DFT results

YNi3AuB (space group P-31m), B-site C, on 1 of 6 sublattice sites by DFT-HSE06 -> substitution energy 1.1 eV
Zn7Ga3 (space group P-1) by DFT (LDA) -> density of states within about 0.2 eV of the Fermi level 0.285 states/eV per atom
SrNi2Al9 (space group P6/mmm), neutral Al-site vacancy (10-fold site), 24-atom simulation cell by WC -> density of states within about 0.4 eV of the Fermi level 0.291 states/eV per atom
In3Te2 (space group R-3m) by PET-MAD-S 1.6 (machine-learned potential) -> bulk modulus 31 GPa
(1 0 0)-oriented GaAl2PSb2 surface (space group Imm2), thickness t = 6.3 Å by DFT-r2SCAN -> surface energy 0.7 J/m²
ordered Mg0.5Zn0.5O (space group P-42_1m), neutral Mg-site vacancy (site 2 of 2), 32-atom simulation cell by r2SCAN+D3(BJ) -> net spin moment of the cell 2 μB, largest spin moment on one atom 0.440 μB
Ba2IrZn6 (space group P-3m1) by r2SCAN+SOC -> density of states within about 0.4 eV of the Fermi level 0.511 states/eV per atom
Zr2TaSe6, neutral Zr vacancy in a sheet, 36-atom cell, from the pure elements by r2SCAN+SOC (remark: doubtful: it includes the strain energy of another functional's geometry) -> formation energy 4.2 eV
(11-20)-oriented ordered Mg0.25Cd0.75Se0.75Te0.25 surface (space group P3m1), thickness t = 8.7 Å by DFT-PBEsol -> surface energy 0.3 J/m²
GeS2 (space group I-42d), Ge-site Ru, on 1 of 10 sublattice sites by DFT-HSE06 -> calculated widest gap near the Fermi level 1.554 eV, calculated gap between filled and empty levels 1.554 eV [experiment: undoped GeS2 (phase not stated): band gap 3.4 eV]
SnTe2 (space group P6_3mc), Sn-site Al, on 1 of 8 sublattice sites by DFT (LDA) -> density of states within about 0.4 eV of the Fermi level 0.549 states/eV per atom
ordered In0.6Al0.4P0.6As0.4 (space group Imm2) by DFT-HSE06 -> calculated band gap 1.6 eV
Fe8Co4SiGe3 (space group P-43m) by DFT-r2SCAN -> net magnetic moment 1.5 μB per atom
Mn2InTaO6 (space group R3), O-site S (site 1 of 2), on 1 of 24 sublattice sites by DFT-PBEsol -> substitution energy 3.1 eV
Zr2ZnIn, (100)-oriented slab, t_film ≈ 11 Å, surface ∥ parent {110}_tet, Cd replacing the outermost In by DFT-PBEsol -> work function 3.9 eV
ordered Cd0.25Zn0.75Se (space group Amm2), Se-site Sb (next to 2 Cd and 2 Zn), on 1 of 16 sublattice sites by DFT-r2SCAN -> lattice constant a 4.037 Å, lattice constant b 8.277 Å, lattice constant c 11.73 Å, mean distance from the doped site to its 4 nearest neighbours 2.650 Å, change in volume per atom 1.217 %